Simulation summary

Crystal; Symmetry; Case; Theory; Remark; Result
Al-terminated θ-CuAl2(100) under a thin melt-quenched TiN layer; -; capping layer with 43 atoms per nm², sample mean (N = 2), cut leaving 1.09 Å from the top plane to the (Al) plane just below, surface cell A = 115 Å²; LAK + Boltzmann transport; "the same calculation in r2SCAN missed its lab check on pure metals; a learned potential made the layer; the bare face reconstructs in this cell; so thin a layer can crystallize, which makes the result depend on the cell"; "diffuse scattering fraction 1 - p (0 for specular scattering) 0.830; direction-averaged (ρ − ρ_bulk)·d per surface of a thick film 12.34 μΩ cm nm; excess resistivity × film thickness per surface, thick-film limit, for current flow along [001] 10.87 μΩ cm nm; excess resistivity × film thickness per surface, thick-film limit, for current flow along [010] 13.80 μΩ cm nm"
a-InGaZnO (In:Ga:Zn = 1:3:6); -; "O atom (bonded to 1 In, 2 Ga and 1 Zn; 3.17 Å from the defect) at an O vacancy holding one H (charge +1; as H on metal; the missing O was bonded to 1 Ga and 3 Zn; nearest metals Zn at 1.7 Å, Zn at 1.9 Å, Zn at 2.2 Å, Ga at 2.9 Å and Zn at 2.9 Å)"; HSE06 on r2SCAN geometries; "such values missed their lab check; a learned potential made the glass"; ¹⁷O quadrupole coupling constant (C_Q) 3.79 MHz
(100) crystal plane of beta-phase ZrF₄, as a surface; -; reaction Zr(CF3COO)2* + F* + CF3COOH(g) → Zr(CF3COO)3* + HF(g) at a top Zr atom (originally bonded to 6 F), 1.54 nm² surface cell; r2SCAN+rVV10; not checked against measurements; reaction energy of ligand uptake -0.30 eV
diamond cubic silicon; -; (S_Si–Clᵢ) defect complex, charge +1, Cs symmetry, local vibrational mode: the only one, mainly a stretch of Si-Cl; r²SCAN; -; "harmonic wavenumber ν̃ 574 cm-1; harmonic frequency calculated in the 64-atom host supercell with one k-point 569 cm-1; harmonic wavenumber (³⁷Cl in place of ³⁵Cl at the defect's Cl) 566 cm-1; vibrational frequency in the harmonic approximation with the defect's sulfur-32 replaced by sulfur-34 574 cm-1; wavenumber ν̃ in the harmonic approximation (Si-30 replacing one Si-28 atom 2.04 Å away from the defect's Cl) 566 cm-1"
pristine cobalt (0001) substrate; -; "Cl atom (in Cl3MoO; bonded to Mo, and to 2 Co of the surface) of the adsorbed product of the step MoOCl4 → MoOCl3* + Cl*, θ = 1.19 nm⁻²"; RPBE ΔSCF on r2SCAN+rVV10 geometries; "its lab check passed, but had no case like this; the product may have lower forms"; Cl 2p3/2 core-level binding energy (CLBE, Fermi-level reference, aligned to one measured peak) 198.61 eV
α-cristobalite SiO₂(101) with OSiMe3 and OH coverages of 2.4 and 2.4 nm⁻²; -; "O atom (in O3; bonded to 2 O) of reacted O3 (turned into CH3O3 (with CH3 from the slab, on Si)), θ = 0.61 nm⁻²"; HSE06 ΔSCF on r2SCAN+rVV10 geometries; "not checked against measurements; one of several forms of this termination; other products may be lower; less sure, as electrons probably drifted into a level that the hole pulls down"; O 1s binding energy shift relative to O bonded to O in gas-phase O₃ -1.76 eV
amorphous In-Ga-Zn oxide (In:Ga:Zn = 3:1:2); -; "Zn atom (bonded to 5 O; to 4 O without the defect; 3.78 Å from the defect) at interstitial H (charge -1; as H on metal; nearest metals Ga at 1.6 Å, Zn at 2.1 Å, In at 3.1 Å, Zn at 3.2 Å and In at 3.3 Å)"; LAK on r2SCAN geometries; "such values missed their lab check; a learned potential made the glass; usually not the lowest form at this charge; includes a lasting rearrangement of the glass"; C_Q (e²qQ/h) of ⁶⁷Zn 24.0 MHz
platinum dialuminide (PtAl₂); Fm3̄m; CaF2-type, under uniaxial tensile stress along [110]; r²SCAN; "past the peak, where the crystal may have given way; past the first instability in r2SCAN"; true stress at 22.5% tensile strain 19.9 GPa
anatase TiO2 with 4 Y for Ti and 2 O vacancies in 8 formula units; -; lowest arrangement found, stress-free, space group C2/c; r2SCAN+rVV10; "not checked against measurements; the anatase cell is probably only metastable; the anatase cell is partly reconstructed"; "⟨Ti–X⟩ bond length 1.824 Å; shortest bond distance involving titanium 1.811 Å; effective CN of Ti atoms 4; maximum Ti displacement from the ideal position 1.37 Å; ⟨Y–X⟩ bond length 2.258 Å; shortest bond distance involving yttrium 2.204 Å"
cyclo[CH(CH₂CH₃)CH₂CH₂CH₂CH₂] surface species on molybdenum (110); -; -; rev-vdW-DF2; this method missed its lab check on binding energies; "adsorption free energy in the harmonic approximation at 200 °C and 10 Pa 0.43 eV; adsorption free energy in the harmonic approximation at 300 °C and 10 Pa 0.69 eV; adsorption free energy in the harmonic approximation at 400 °C and 10 Pa 0.94 eV"
borophosphosilicate glass with three B and two P to 14 Si (modelled as Si28B6P4O75); -; reaction P-O + HF → P-F + H-O of one molecule with one P-O bond, at one 1.56 Å bond picked as typical, with the attacked P bonded to 4 O, and the leaving O to 1 P and 1 Si at an angle of 134° to the bond, with the molecule beside it, before it reacts; r2SCAN+rVV10; the glass is a bond-switching model; "atoms-in-molecules (AIM) charge on the P undergoing attack 3.78 e; net Bader charge on the departing O -1.59 e; partial charge (Bader) on the molecule's F -0.79 e; AIM charge on the hydrogen atom being transferred 0.75 e"
cleavage of adsorbed HCHO into adsorbed CH₂ and one O adatom on the Si-terminated (021) face of TiSi₂ in the C49 structure (lattice constants ordered a < c < b); -; -; rev-vdW-DF2; "not checked against measurements; the surface itself rearranges"; reaction energy at infinite separation of the adsorbed species -1.16 eV
PH3 adsorbed on bare Pd(111); -; coverage 0.95 per nm², intact; vdW-DF2; the same calculation in r2SCAN+rVV10 missed its lab check; adsorption energy, negative when adsorption is favourable -0.93 eV
vacuum-separated ZrO₂ (211) slab containing 5 cation planes and constructed from the antipolar orthorhombic structure (space group Pbca); -; orientation given for a 10.1 × 5.3 × 5.1 Å bulk cell, uncapped film at its equilibrium in-plane lattice constants, areas referred to the as-cut film; PBEsol on r2SCAN+rVV10 geometries; not checked against measurements; "surface energy γ (mean of both faces) 1.13 J/m²; energy with respect to the bulk monoclinic (P21/c) phase 362.7 meV per cation; E(parent bulk) − E(monoclinic P21/c bulk) 41.0 meV per cation; magnitude of the vacuum-level step across the film 0.00 eV"
B-Ta2O5; C2/c; Sr on Ta's site; HSE06; the host's gap is unsure; "E(3+/+) - E_VBM 0.78 eV; E_CBM - E(3+/+) 3.98 eV; E(+/-) - E_VBM 1.44 eV; E_CBM - E(+/-) 3.32 eV; E(-/3-) - E_VBM 1.92 eV; E_CBM - E(-/3-) 2.84 eV"
aqueous cleavage of the Ga-N bond of Ga(OH)2(H2O)-NHGa(OH)2(H2O) (a cluster model of GaN) by H2O2 (keeping its O-O bond); -; 3 additional explicit waters, etchant concentration 1 mol/L, via initial coordination of the entering group to the metal; ωB97M-V/C-PCM//B3LYP-D4; "this method missed its lab check; includes the metal's uptake of water; the metal may hold too few waters; forms with a further bridge, which can be much lower, were left out"; "Gibbs free energy of the reactant complex relative to the separated reactants at 25 °C -2.2 kJ/mol; relative Gibbs energy of TS1 (Ga-O bond forming and H transfer, 25 °C, separated reactants taken as zero) 26.9 kJ/mol; relative free energy of the pre-cleavage intermediate carrying a new non-aqua ligand on the metal (25 °C, sum of isolated reactants set to zero) 2.5 kJ/mol; ΔG of TS2 vs. separated reactants (Ga–N cleavage, 25 °C) 55.5 kJ/mol; Gibbs free energy of the product complex relative to the separated reactants at 25 °C -14.2 kJ/mol"
the reaction SiHCl3* → SiHCl2* + Cl* on Ni-terminated δ-Ni2Si(100) (axes b < a < c); -; -; harmonic transition-state theory on optB88-vdW//rev-vdW-DF2; "the same calculation in rev-vdW-DF2 missed its lab check on barriers; it probably has a faster way to split"; "log10 of the forward rate constant in s⁻¹ at 200 °C 9.4; log10 of the forward rate constant in s⁻¹ at 300 °C 9.9; log10 of the forward rate constant in s⁻¹ at 400 °C 10.3; log10 of the site-normalized backward rate constant in s⁻¹ at unit coverages, 300 °C 5.6; log₁₀ of the surface reaction probability per collision from the gas phase at 300 °C 0.0"
gas-phase dissociative ionization e⁻ + ZrCp2Me2 → ZrCp2Me⁺ + CH3 + 2 e⁻; -; -; PBE0-D3(BJ)//ωB97X-D3(BJ); not checked against measurements; thermochemical threshold at 0 K 8.21 eV
hexagonal gallium(III) nitride; -; (V_Ga–Fᵢ) defect complex, charge +1, spin 3/2, about C3v symmetry, nucleus: Ga with 4 N at 1.92 to 1.94 Å, 1.92 Å from the atom with the most spin, mean of 6 alike; HSE06; "a state with opposed spins is lower; the ground state is unsure; the isotropic part lacks core polarization"; "⁶⁹Ga principal hyperfine coupling constant (smallest in magnitude) -34.5 MHz; middle principal value of A(⁶⁹Ga) by magnitude -35.5 MHz; ⁶⁹Ga principal hyperfine coupling constant (largest in magnitude) -35.7 MHz"
CH₃Cl* → CH₃* + Cl* on Rh(111); -; -; rev-vdW-DF2; this method missed its lab check; "forward barrier Ea,fwd, referenced to the adsorbed reactant 0.80 eV; saddle-point energy with respect to the gaseous reactant 0.20 eV"
Li-P co-doped wurtzite GaN with 8.33% Li and 8.33% P on the cation sites; -; zero external stress, random alloy modelled by one Ga₄₀Li₄P₄N₄₈ SQS, no domain walls; GGA-PBEsol; "the same calculation in r2SCAN+rVV10 missed its lab check; functionals disagree widely"; "33 component of the piezoelectric strain tensor d 2.3 pm/V; effective piezoelectric coefficient d33,f of a clamped film along c 1.49 pm/V"
anatase TiO₂ with 1 Ti replaced by Zn plus 1 Zn interstitial per 8 f.u.; -; lowest in energy of the arrangements tried, cell shape and volume relaxed, space group P1, parent anatase cell axes with a ≤ b; PBEsol on r2SCAN+rVV10 geometries; this method missed its lab check; "electronic dielectric constant along a 6.43; high-frequency relative permittivity ε∞ in the b direction 6.15; high-frequency dielectric constant along c 5.93"
amorphous In-Ga-Zn oxide (In:Ga:Zn = 5:1:3); -; "O atom (of a hydroxyl; neighbours Zn at 1.96 Å (which has 4 O), In at 2.10 Å (5 O); H at 0.975 Å; 0.97 Å from the defect) at interstitial H (charge -1; as a hydroxyl; nearest metals Zn at 2.4 Å, Zn at 2.5 Å, In at 2.5 Å, In at 2.9 Å and In at 3.3 Å)"; r2SCAN ΔSCF; "a learned potential made the glass; it may ionize in a larger cell; metals trap two of the electrons, and in HSE06 such forms are almost never as stable as charge +1; includes a lasting rearrangement of the glass; without the cell's charged background, about 0.2 eV higher per unit of positive charge"; O 1s BE shift vs. mean O BE of the defect-free film 2.03 eV
a-Al₂O₃ on a-In₃GaZn₂O₈; -; "O vacancy with added NH (charge +3; spin moment 1 μB; 1.0 Å into the amorphous In3GaZn2O8 from the interface; nearest its centre are H at 0.5 Å, N at 0.5 Å and O at 1.6 Å) in a stack"; PBEsol on HSE06 geometries; "atoms' shifts narrowly missed their lab check; one small model of the interface; includes a wider rearrangement of the stack; atoms move off their sites"; "initial-state contribution to the defect-induced O 1s binding-energy shift of an atom 1.6 Å from the defect's center 2.94 eV; initial-state contribution to the defect-induced Ga 2p binding-energy shift of an atom 2.3 Å from the defect's center 0.70 eV; initial-state contribution to the defect-induced O 1s binding-energy shift of an atom 2.4 Å from the defect's center 0.74 eV; initial-state contribution to the defect-induced Zn 2p binding-energy shift of an atom 2.5 Å from the defect's center 1.00 eV; initial-state contribution to the defect-induced O 1s binding-energy shift of an atom 2.7 Å from the defect's center 0.45 eV; initial-state contribution to the defect-induced O 1s binding-energy shift of an atom 2.8 Å from the defect's center -0.10 eV"